First-principles data

compound; space group; case; theory; remark; result
ZrTi2N3; Immm; -; AM05; -; density of electronic states g(E) within roughly 0.2 eV on either side of the Fermi level 0.416 states/eV per atom
tetragonal BaCa2PbS; P4/mmm; -; WC; doubtful; density of electronic states g(E) within roughly 0.2 eV on either side of the Fermi level 0.167 states/eV per atom
L10 titanium monoaluminide; -; at 6 GPa; DFT-LDA; -; "density of electronic states g(E) within roughly 0.2 eV on either side of the Fermi level 0.891 states/eV per atom; average band velocity magnitude at E_F 3.729 10⁵ m/s"
Ni2PI; Pmn21; on the lattice of Cr2PI; SCAN; -; density of electronic states g(E) within roughly 0.2 eV on either side of the Fermi level 0.596 states/eV per atom
orthorhombic Pb4C3Ge; Amm2; -; GGA-PBE; -; density of electronic states g(E) within roughly 0.2 eV on either side of the Fermi level 0.219 states/eV per atom
cubic LuIn3; Pm-3m; -; PW91; -; "density of electronic states g(E) within roughly 0.2 eV on either side of the Fermi level 0.408 states/eV per atom; isotropic shear modulus μ (Hill approximation) 21.80 GPa; modulus of elasticity (Hill average) 57.73 GPa; C11 82.51 GPa; C12 40.83 GPa; C44 22.46 GPa"
TiPtSe2Te2; P-3m1; at 4 GPa; rev-vdW-DF2; -; "density of electronic states g(E) within roughly 0.2 eV on either side of the Fermi level 0.603 states/eV per atom; spin polarization around the Fermi energy 30.42 %; highest spin moment of any atom 0.242 μB"
rhombohedral Ti3V2CN4; R3m; at 6 GPa; GGA-PBEsol; -; density of electronic states g(E) within roughly 0.2 eV on either side of the Fermi level 0.475 states/eV per atom
tetragonal CuZnO2; P4/mmm; -; GGA-PBE; -; "density of electronic states g(E) within roughly 0.2 eV on either side of the Fermi level 0.384 states/eV per atom; average band velocity magnitude at E_F 4.479 10⁵ m/s"
trigonal Nb2WCN2; P3m1; -; revTPSS; -; density of electronic states g(E) within roughly 0.2 eV on either side of the Fermi level 0.176 states/eV per atom
tetragonal TiNbC2; P4/mmm; +1.5% biaxial strain in the (001) plane; r2SCAN meta-GGA; -; "density of electronic states g(E) within roughly 0.2 eV on either side of the Fermi level 0.311 states/eV per atom; average band velocity magnitude at E_F 6.725 10⁵ m/s"
Hf3NbN2; Amm2; -; GGA-PBE; -; density of electronic states g(E) within roughly 0.2 eV on either side of the Fermi level 0.377 states/eV per atom